{"formula": "Y2Fe17C3", "sg": "R-3m, No. 166", "xc": "WC", "D(E) averaged from about 0.4 eV below to about 0.4 eV above EF [states/eV per atom]": 1.047, "spin polarisation of the electronic states near the Fermi level [%]": -8.86, "highest spin moment of any atom [μB]": 2.391}
{"formula": "Ba2Pd7Hg3O14", "sg": "C2/m, No. 12", "xc": "WC", "D(E) averaged from about 0.4 eV below to about 0.4 eV above EF [states/eV per atom]": 0.187}
{"formula": "Sn5Ge", "sg": "Cm", "case": "+3.6% biaxial strain in the (010) plane", "xc": "TPSS", "remark": "doubtful", "D(E) averaged from about 0.4 eV below to about 0.4 eV above EF [states/eV per atom]": 0.130}
{"formula": "LiMn3Fe2O8", "sg": "R3m, No. 160", "xc": "PBEsol", "D(E) averaged from about 0.4 eV below to about 0.4 eV above EF [states/eV per atom]": 0.528, "spin polarisation of the electronic states near the Fermi level [%]": -94.67, "highest spin moment of any atom [μB]": 3.403}
{"formula": "Hf2Ru5N7", "sg": "C2/m, No. 12", "xc": "rev-vdW-DF2", "D(E) averaged from about 0.4 eV below to about 0.4 eV above EF [states/eV per atom]": 0.506}
{"formula": "TaNb5N6", "sg": "P-62m, No. 189", "case": "(0001) in-plane biaxial strain of +0.8%", "xc": "PBEsol", "D(E) averaged from about 0.4 eV below to about 0.4 eV above EF [states/eV per atom]": 0.213, "elastic strain energy [meV per atom]": 2.864, "mean in-plane stress σ∥ (positive = tensile) [GPa]": 5.775}
{"formula": "FeGa2Te4", "sg": "P-42m, No. 111", "case": "under biaxial strain of +2% in the (001) plane, other dimensions fixed", "xc": "PBE", "D(E) averaged from about 0.4 eV below to about 0.4 eV above EF [states/eV per atom]": 0.385, "highest spin moment of any atom [μB]": 3.074, "elastic strain energy [meV per atom]": 4.964, "mean in-plane stress σ∥ (positive = tensile) [GPa]": 1.302}
{"formula": "LiZn13", "sg": "Fm-3c, No. 226", "xc": "PBEsol", "D(E) averaged from about 0.4 eV below to about 0.4 eV above EF [states/eV per atom]": 0.155}
{"formula": "Zr2Ti2Pt3Si5", "sg": "C2, No. 5", "xc": "RPBE", "D(E) averaged from about 0.4 eV below to about 0.4 eV above EF [states/eV per atom]": 0.620}
{"formula": "Sn3Si3C4Ge2", "sg": "P3m1, No. 156", "case": "uniaxial strain ε = +0.5% along [1-100]", "xc": "rev-vdW-DF2", "D(E) averaged from about 0.4 eV below to about 0.4 eV above EF [states/eV per atom]": 0.149, "elastic strain energy [meV per atom]": 0.118, "uniaxial stress σ (positive in tension) [GPa]": 0.668}
{"formula": "Ni4B3", "sg": "C2/c", "xc": "PBEsol", "D(E) averaged from about 0.4 eV below to about 0.4 eV above EF [states/eV per atom]": 0.410}
{"formula": "FeCo6Pt7", "sg": "P4/mmm", "xc": "optB88-vdW", "D(E) averaged from about 0.4 eV below to about 0.4 eV above EF [states/eV per atom]": 1.194, "spin polarisation of the electronic states near the Fermi level [%]": -59.22, "highest spin moment of any atom [μB]": 2.915}